Q: What does PET-MAD-S 1.6 (machine-learned potential) give for Ca2Pb3Si3 (space group P-4m2)?
A: The frequency of the lowest Γ-point optical mode (negative values denote imaginary frequencies) is -143.2 1/cm.